Simulation summary

## tetragonal La₂RhAu₃Zn₄ (space group P4̄m2), neutral Au vacancy (4-fold site), 30 atoms per supercell
GGA-PBEsol results
electronic density of states near the Fermi level (within about 0.4 eV): 0.598 states/eV per atom